Simulation summary

| Compound | Space group | System | Functional | V/N [Å3/atom] |
|---|---|---|---|---|
| Cd₅Mg₂Te₇ | R3m | uniaxial strain ∥ [0001]: -1.6% | PET-OMat-S (machine-learned potential) | 36 |